Calculations on a Zn atom (bonded to 4 O; 2.95 Å from the defect) at an O vacancy (charge +2; the missing O was bonded to 2 Ga and 1 Zn; nearest metals Zn at 2.5 Å, Ga at 2.9 Å, Ga at 2.9 Å, Zn at 2.9 Å and Ga at 3.1 Å) in amorphous Ga-Zn oxide (Ga:Zn = 1:1) with r2SCAN meta-GGA (remark: not checked against measurements; a learned potential made the glass; includes a lasting rearrangement of the glass; without the cell's charged background, about 0.2 eV higher per unit of positive charge; with the core hole its sign may differ) yield an initial-state Zn 1s binding-energy shift (relative to its element's mean in the defect-free film) of -0.17 eV and an initial-state Zn 1s binding-energy shift (relative to the same atom without the defect) of 0.18 eV. Calculations on C on O's site next to Sn on Hf's site in monoclinic HfO2 (space group P21/c) (on the O site with 4 Hf neighbours at a mean 2.20 Å, net spin 2 μB at charge 0 and 1 μB at charge -1, in a metastable form at charge 0) with r2SCAN meta-GGA (remark: one charge is never the lowest (negative U); the host also self-traps holes; such energies were too low in their lab check) yield a vertical emission energy if radiative (hole capture at charge -1) of 0.96 eV and a vertical photoionization energy (hole release from charge 0) of 2.81 eV.